At the DFT (r2SCAN) level, interstitial He in HfZr4N [C2/c] shows a total magnetic moment of the cell with one extra He atom relative to the pristine cell of 0.00 μB. According to DFT (r2SCAN), interstitial He in ZrP2 (zirconium diphosphide) [Pnma, orthorhombic] has a total magnetic moment of the cell with one extra He atom relative to the pristine cell of 0.00 μB. At the DFT (r2SCAN) level, interstitial He in TiP-type AsHf [P6_3/mmc, hexagonal] shows a total magnetic moment of the cell with one extra He atom relative to the pristine cell of 0.00 μB. According to DFT (r2SCAN), interstitial He in C3MnSc3 [Cmcm, orthorhombic] has a total magnetic moment of the cell with one extra He atom relative to the pristine cell of 0.12 μB. According to DFT (r2SCAN), interstitial He in GdNaO8Pd6 [Pm-3, cubic] has a total magnetic moment of the cell with one extra He atom relative to the pristine cell of 0.01 μB. At the DFT (r2SCAN) level, interstitial He in SrO2 (strontium peroxide) [I4/mmm, tetragonal] shows a total magnetic moment of the cell with one extra He atom relative to the pristine cell of 0.00 μB. At the DFT (r2SCAN) level, interstitial He in MoN2 (molybdenum dinitride) [P-6m2, hexagonal] shows a total magnetic moment of the cell with one extra He atom relative to the pristine cell of 0.00 μB. At the DFT (r2SCAN) level, interstitial He in Ti8ON3 [C2/m] shows a total magnetic moment of the cell with one extra He atom relative to the pristine cell of 0.00 μB. At the DFT (r2SCAN) level, interstitial He in GaHf2NZr [Cmcm, orthorhombic] shows a total magnetic moment of the cell with one extra He atom relative to the pristine cell of 0.00 μB. At the DFT (r2SCAN) level, interstitial He in rock-salt tin arsenide shows a total magnetic moment of the cell with one extra He atom relative to the pristine cell of 0.00 μB. According to DFT (r2SCAN), interstitial He in HfP2 (hafnium diphosphide) [Pnma, orthorhombic] has a total magnetic moment of the cell with one extra He atom relative to the pristine cell of 0.00 μB. According to DFT (r2SCAN), interstitial He in C2V3 [Cmcm, orthorhombic] has a total magnetic moment of the cell with one extra He atom relative to the pristine cell of 0.00 μB.